Simulation summary

| formula | space group | functional | theoretical E<sub>g</sub>^dir [eV] |
|---|---|---|---|
| Ru2ZrGe | Fm-3m | HSE06 | 0.71 |
| CdHgAs<sub>2</sub>P<sub>2</sub> | C222, #21 | HSE06 | 1.47 |